{"compound": "CrLiCl4", "space_group": "Imma, No. 74", "method": "r2SCAN+SOC", "Cr orbital magnetic moment (spin quantization axis along a) [Bohr magnetons]": -0.014, "orbital magnetic moment of chromium with spins along the b axis [Bohr magnetons]": -0.014}
{"compound": "MnRb2Se3", "space_group": "Cmcm, No. 63", "method": "r2SCAN+SOC", "orbital magnetic moment of manganese with spins along the b axis [Bohr magnetons]": 0.012}
{"compound": "Pt2MnIn", "space_group": "I4/mmm", "method": "r2SCAN+SOC", "m_orb(Pt) for M ∥ c [Bohr magnetons]": 0.038, "m_orb(Mn) for M ∥ c [Bohr magnetons]": 0.037, "Mn orbital magnetic moment (spin quantization axis along a) [Bohr magnetons]": 0.024}
{"compound": "Bi2CrTi6", "space_group": "P-62m, No. 189", "method": "r2SCAN+SOC", "orbital magnetic moment of chromium with spins along the b axis [Bohr magnetons]": -0.014, "m_orb(Cr) for M ∥ [210] [Bohr magnetons]": -0.016}
{"compound": "SnCrSe3", "space_group": "P21/m, No. 11", "method": "r2SCAN+SOC", "m_orb(Cr) for M ∥ [1 0 −0.29] [Bohr magnetons]": 0.001, "m_orb(Sn) for M ∥ [1 0 −0.29] [Bohr magnetons]": -0.003, "orbital magnetic moment of chromium with spins along the b axis [Bohr magnetons]": -0.009}
{"compound": "B20 FeGe", "space_group": "P213", "method": "r2SCAN+SOC", "m_orb(Ge) for M ∥ c [Bohr magnetons]": 0.000, "orbital magnetic moment of iron with spins along the b axis [Bohr magnetons]": 0.059, "orbital magnetic moment of germanium with spins along the b axis [Bohr magnetons]": -0.002}
{"compound": "MnRu4Al5", "space_group": "P4/mmm", "method": "r2SCAN+SOC", "m_orb(Mn) for M ∥ c [Bohr magnetons]": 0.017, "Mn orbital magnetic moment (spin quantization axis along a) [Bohr magnetons]": 0.020}
{"compound": "Al2Fe7Sc3", "space_group": "R-3m, No. 166", "method": "r2SCAN+SOC", "Al orbital magnetic moment (spin quantization axis along a) [Bohr magnetons]": -0.003}